Calculated properties

| Crystal | Symmetry | Case | Method | Remark | Result |
|---|---|---|---|---|---|
| orthorhombic Al2Mo3O12 | - | - | DFT-r2SCAN | - | electronic permittivity by r2SCAN 3.04 |
| Ga1 N1 O2 Zn2 | P63mc | - | r2SCAN+rVV10 | - | volume 12 Å³ per atom |
| chalcopyrite CdSnP2 | I-42d | - | derived from a search for surface states (r2SCAN+rVV10) | may differ on a face or cut of like energy | share of the crystal's semilocal gap that the face keeps 100 % |
| rock salt CaO | Fm-3m | ion: H, by: interstitial, directions: 1 | r2SCAN (on a learned potential's structures, which DFT didn't relax again where its forces were small, with any size correction from that potential's own relaxations) | - | migration barrier for interstitial H along the easiest path 0.662 eV |
| Hf1 Se1 Te1 | P3m1 | Vac(Se)× | r2SCAN+rVV10 | - | change of the net moment by a vacancy 0.00 μB |
| defect chalcopyrite ZnGa2S4 | - | - | DFT-r2SCAN | - | formation energy -0.9 eV per atom |
| N6 Zn1 | P21/c | C(N) | r2SCAN+rVV10, against HSE06's band edges | - | defect's deepest level, from the nearer band edge 1.50 eV; defect's acceptor level, above the valence-band top 1.50 eV; defect's classical barrier to capture 2.45 eV; peak energy of the acceptor's emission 2.67 eV |
| O7 Ta2 Zn2 | C2/m | - | r2SCAN+rVV10 | - | electrons' distance to the next band at their edge 1.20 eV; holes' least distance to the next band, among the states near their edge 0.19 eV; hole mass in the lightest direction 2.25 mₑ; hole mass in the heaviest direction 6.99 mₑ; distance from the holes' edge to the other spin's 0.00 eV; holes' distance to the next band at their edge 0.59 eV |
| (20-21)-oriented Ge4 Ni6 Sc1 surface | P-6m2 | - | DFT-r2SCAN | on the NiGe side of (20−21), C next to Ni, O to Ge, Ni and Sc | energy of CO2's fragments side by side in r2SCAN -1.98 eV |
| (111)-oriented η-carbide W4Ni2C surface | - | - | DFT-r2SCAN | - | adsorption energy of H by r2SCAN -0.92 eV |
| DyTh2 | P-3m1 | - | r2SCAN+D4 | - | shear modulus 34 GPa; Young's modulus 84 GPa |
| Cu2 K1 Se4 V1 | Ama2 | - | r2SCAN+rVV10 | - | net magnetic moment 0.0 μB per atom |
| Mg4 O5 V1 | C2/m | - | DFT-HSE06 | - | formation energy -2.7 eV per atom |
| La1 Mn4 Si4 Y1 | P4/mmm | - | DFT-r2SCAN | - | shear modulus 69 GPa; Young's modulus 164 GPa |
| Cd1 Cu2 Ge1 Se2 Te2 | Fmm2 | - | DFT-HSE06 | - | calculated band gap 0.6 eV |
| gamma′-TaCo3 | - | - | the RPA on formation and cohesion (on r2SCAN's orbitals) | from ferromagnetic hcp Co | formation energy by the RPA -0.11 eV per atom |